Calculated properties

aqueous [Ga(S2O3)(H2O)5]⁺, octahedral, singlet, ligand bound by 1 S; ligand, in any protonation state: thiosulfate by B3LYP-D4/C-PCM with no outer waters → interatomic distance from Ga to the ligand's S donor atom 2.335 Å, r_min(Ga–O_water) 2.027 Å, max. gallium–water bond length r(Ga–Ow) 2.056 Å
amorphous Ga-Zn oxide (Ga:Zn = 1:2), O atom (bonded to 1 Ga and 3 Zn; 2.86 Å from the defect) at an O vacancy (charge 0; the missing O was bonded to 1 Ga and 2 Zn; nearest metals Ga at 1.5 Å, Zn at 1.6 Å, Zn at 2.0 Å, Ga at 3.1 Å and Zn at 3.6 Å) by HSE06 on r2SCAN geometries (remark: such values missed their lab check; a learned potential made the glass) → ¹⁷O quadrupolar coupling constant C_Q -2.32 MHz
polar orthorhombic (Pca21) Hf0.5Zr0.5O2 with Y on 3.12% of the cation sites, Gd on 3.12% of the cation sites and compensating vacancies on 1.56% of the O sites, stress-free, one quasi-random Hf15Zr15YGdO63 cell by HSE06 (remark: not checked against measurements) → lattice parameter a 5.271 Å, b lattice parameter 5.063 Å, lattice parameter c 5.101 Å
β-Si3N4(0001) with 6.0 Si-H and 6.0 NH per nm², reaction Si-H* + SiMe3(NMe2) → Si-SiMe3* + HNMe2 (SiMe3(NMe2) = (dimethylamino)trimethylsilane), 1.50 nm² cell, gas at 10 Pa by transition-state theory on optB88-vdW//r2SCAN+rVV10 (remark: r2SCAN+rVV10 missed its lab check on sticking probabilities; with estimated vibrations) → log10 k_fwd (k_fwd in s⁻¹, adsorbed reactant) at 250 °C -14.3